| Formula | Space group | System | Method | Remark | Result |
|---|---|---|---|---|---|
| bixbyite In$_2$O$_3$ | - | Si-for-In substitution complexed with a N-for-O substitution, charge +1, spin 1/2, on the In site with 6 O at a mean 2.19 Å, about C1 symmetry, nucleus: In with 1 N at 2.08 Å and 5 O at 2.16 to 2.48 Å, 2.08 Å from the atom with the most spin | hybrid DFT (HSE06) | this charge is never the stable one | C$_Q$(¹¹⁵In) -285 MHz; asymmetry of the EFG tensor 0.35; integrated spin magnetization in the atom's Voronoi volume -0.009 electrons; site-projected net spin of s character (PAW sphere) -0.010 electrons; local p-channel spin population (PAW-sphere projection) -0.008 electrons; atomic d spin population ρ$_d$ (PAW sphere) 0.002 electrons |
| ZnGaInO$_4$ | P2/m, #10 | vacant Zn site, Ga and Zn ordered in rows, charge -1, spin 1/2, about Cs symmetry, nucleus: In with 6 O at 2.14 to 2.21 Å, 3.98 Å from the atom with the most spin | DD-PBE0 on HSE06 geometries | this charge is never the stable one | C$_Q$(¹¹⁵In) 154 MHz; integrated spin magnetization in the atom's Voronoi volume 0.000 electrons |